Computed values

[TASK] N vacancy near the interface of a SiO2 layer on top of Si3N4, distance to interface 1 = 4.6 Å, in a-Si3N4, Si coordination number 3 (remark: one site in one model; not converged with the cell's size; the same calculation in HSE06 missed its lab check): transition level above valence band of amorphous Si3N4 (+1/0) = 2.09 eV